DFT results

We ran PET-OMat-S (machine-learned potential) on neutral nitrogen at an interstitial site (N_i) in Pd3Ni (No. 123) (32-atom cell, Pd-rich) and found that its energy of formation is 0.75 eV.